Computed values

According to HSE06+D3, silicon tetrafluoride in I-43m has an incompressibility of 8 GPa.
According to HSE06+D3, 2H-tin disulfide (+3.6% shear strain between [1-100] and [11-20]) has a mean nearest-neighbour distance of 2.531 Å, a minimum distance from Sn to its nearest neighbors of 2.531 Å and a d_max from Sn to its first coordination shell of 2.584 Å.
According to AM05+SOC, AlNi2Pd2 in I4/mmm has a DOS near EF (about ±0.2 eV) of 0.991 states/eV per atom, a maximum spin magnetic moment on a single atom of 0.532 μB and a maximum on-site orbital magnetic moment (absolute value) of 0.057 μB.
At the PET-OMAD-S (machine-learned potential) level, AlRh5Zn4 in P4/mmm shows an incompressibility of 189 GPa.